DFT results

Crystal, Space group, System, Method, Result
silicon-I, -, "substitutional platinum (Pt_Si), charge +1, spin 1/2, about C3v symmetry, nucleus: Si with 4 Si at 2.35 to 2.36 Å, 3.8 Å from the atom with the most spin, mean of 3 alike", DD-PBE0 on HSE06 geometries, net spin on the atom (in its Voronoi cell) 0.028 electrons
4H-silicon carbide, P6₃mc, "complex of a phosphorus-on-silicon substitution and a carbon vacancy defect (P_Si–Vac_C), 4H polytype, charge +2, spin 1/2, on the quasi-cubic site of C and the quasi-cubic site of Si, about C3v symmetry, nucleus: Si with 4 C at 1.88 to 1.89 Å, 4.43 Å from the atom with the most spin, mean of 3 alike", hybrid DFT (HSE06), net spin on the atom (in its Voronoi cell) 0.002 electrons; net s spin on the atom (in its PAW sphere) 0.001 electrons